Simulation summary

Σ3 (111)[1-10] symmetric tilt grain boundary in fcc Cu, tension along z (GB normal) at 0 K, ε_xx = ε_yy = 0, 12-site bicrystal, min. width 2.5 Å, inter-GB distance 12 Å, ENCUT = 450 eV, ε_zz referred to the pure bicrystal length, σ_zz > 0 for tension | RPBE | normal stress under 0% tensile strain: -1.0 GPa | normal stress under 3% tensile strain: 5.3 GPa | normal stress under 6% tensile strain: 9.9 GPa | normal stress under 9% tensile strain: 13.1 GPa | normal stress under 12% tensile strain: 15.6 GPa | normal stress under 15% tensile strain: 17.4 GPa
wurtzite GaN in P63mc, N on Ga's site, net spin 0 μB at charge +2 and 1 μB at charge +1, in a metastable form at charge +1 | DFT-HSE06 | mass-weighted displacement ΔQ between charge states +2 and +1: 3.58 amu^½ Å | largest atomic displacement between the +2 and +1 charge states: 0.34 Å
H at an interstitial site in amorphous InGaZnO₄ formed by cooling at 270 K/ps, structure 6, 168 atoms per cell, E_F = E_C, μ = ½E(H₂) | DFT-r2SCAN (remark: a learned potential made the glass; not checked against measurements) | defect formation energy at the lowest-energy site, q = +1: -1.34 eV | minimum formation energy across sites in the -1 charge state, excluding non-hydride configurations at -1: 0.92 eV
reaction TiCpCl3* + SiI3* → TiCpCl2* + SiClI3* on Si-terminated C54-TiSi2(111) | rev-vdW-DF2 (remark: this method puts whole depositions too far uphill) | energy of reaction with all species adsorbed separately: 0.67 eV
Ru(EtCp) adsorbed on Al-terminated RuAl(100) | RPBE//rev-vdW-DF2 (remark: the same calculation in rev-vdW-DF2 missed its lab check) | formation energy w.r.t. Ru(s) + CH₄(g) + H₂(g): 7.26 eV
the aqueous cleavage of the P-O bond of PH(O)(OCH2CH3)-OCH2CH3 by OH⁻, 3 further explicit waters, etchant at 1 mol/L, associative path | LC-ωPBE-D3(BJ)/SMD//B3LYP-D4 (remark: this method missed its lab check; the change with temperature is unreliable) | log10 of the reaction rate per bond in 1/s from the Eyring equation at 80 °C with 1 M etchant: 0.4
p(2×1)-O/Mo(110) (0.5 ML, threefold hollow), O atom (in CO; bonded to C) of reacted tricarbonyl(2,3-dimethylbutadiene)ruthenium (split into C8H10O2Ru (on Mo and O) and CO (on Mo)), adsorbed at an areal density of 0.89/nm² | r2SCAN ΔSCF on r2SCAN+rVV10 geometries (remark: not checked against measurements; other products may be lower) | work-function-corrected O 1s binding-energy shift (φ of the adsorbate-free surface added) relative to C-bound O in the free Ru(dmbd)(CO)₃ molecule: -2.71 eV | initial-state part of the O 1s shift (relative to O bonded to C in gaseous Ru(dmbd)(CO)3, after adding the adsorbate-free surface's work function): 0.25 eV | final-state (screening) part of the O 1s shift (relative to O bonded to C in gaseous Ru(dmbd)(CO)3, after adding the adsorbate-free surface's work function): -2.96 eV
Si(111), with one F on each top Si atom, etch step (*Si)3SiF + NH3(g) → (*Si)3Si(NH2) + HF(g) (NH3 replacing F), 1.15 nm² cell | r2SCAN+rVV10 | zero-point energy correction to the barrier relative to the adsorbed reactant: -0.13 eV | ZPE correction to the transition-state energy relative to the separated reactants: 0.01 eV | ZPE correction to the reactant adsorption energy: 0.14 eV | ΔZPE of reaction (isolated reactants to isolated products): -0.06 eV
an adlayer of CH3C on Al/Ir-terminated IrAl(110), 1.02 nm² cell | RPBE//rev-vdW-DF2 (remark: not checked against measurements) | adsorbate formation energy averaged over the layer, 9.8 nm⁻², with chemical potentials set by CH₄(g) and H₂(g): 3.43 eV
an O vacancy near the interface of Al2O3 on cation-terminated In0.5Ga0.5As(001), 4.5 Å into the amorphous Al2O3 from interface 2, the lower cation-terminated (001) face of In0.5Ga0.5As against Al2O3, at a site bonded to 3 Al | TASK (remark: one site in one model; one charge is only metastable; the same calculation in HSE06 missed its lab check) | thermodynamic charge transition level ε(+1/0) referenced to the In₀.₅Ga₀.₅As valence band maximum: 2.14 eV
Al₂O₃ on (0001)-oriented Al₀.₂₅Ga₀.₇₅N, O atom (bonded to 3 Al at 1.78 to 2.00 Å; 6.4 Å from the defect's centre; 5.0 Å into the amorphous Al2O3 from the interface at the Ga face (0001) of Al0.25Ga0.75N) at an O vacancy (charge 0; 3.2 Å into the amorphous Al2O3 from the interface at the N face (000-1) of Al0.25Ga0.75N) in a stack | r2SCAN ΔSCF on HSE06 geometries (remark: atoms' shifts narrowly missed their lab check; one small model of the interface; the glass has partly ordered) | O 1s CLS vs. mean BE inside defect-free a-Al₂O₃: -0.33 eV
P21/c-phase ZrO₂ with 6.25% of the cation sites taken by La and 3.12% of the anion sites taken by F, 0 GPa, Zr₃₀La₂O₆₂F₂ quasirandom supercell, single configuration | DFT-HSE06 (remark: not checked against measurements) | calculated VBM–CBM gap (counting any defect levels): 5.34 eV